{"compound": "L10 AuCu(110)", "system": "8.0 Å film", "method": "PBEsol", "E_vac − EF [eV]": 5.04}
{"compound": "Zn3CdTe4", "space_group": "P-43m", "method": "LDA", "remark": "doubtful", "low-frequency dielectric constant": 11.6}
{"compound": "W9Ge6Si10Sb2", "space_group": "Cm", "system": "middle pair", "method": "r2SCAN", "average DOS within approximately ±0.4 eV of the Fermi level [states/eV per atom]": 0.210, "pairwise interaction energy ΔE_int (positive = repulsive) [eV]": -0.120}
{"compound": "ReMoO6", "space_group": "P4/nmm", "system": "vanadium atom occupying a rhenium lattice site, 1 in 4", "method": "PBE", "average DOS within approximately ±0.4 eV of the Fermi level [states/eV per atom]": 0.117}
{"compound": "Sn2GeSiO8", "space_group": "Cmm2", "system": "neutral O vacancy (site 4 of 4), 24-atom cell", "method": "HSE06@PBE", "calculated largest Eg near the Fermi energy [eV]": 2.353, "calculated E_LUMO − E_HOMO [eV]": 2.353}
{"compound": "SiO2", "space_group": "C2", "system": "neutral O vacancy (site 3 of 5), 24-atom cell, O-rich", "method": "MACE-MPA-0+D3(BJ) (machine-learned potential)", "defect formation enthalpy ΔHf [eV]": 6.16}
{"compound": "cesium tin(IV) iodide double perovskite(111)", "system": "20.0 Å film", "method": "r2SCAN", "surface formation energy [J m⁻²]": 0.07}
{"compound": "Pb2SO", "system": "freestanding sheet", "method": "WC", "CBM depth below vacuum [eV]": 2.86}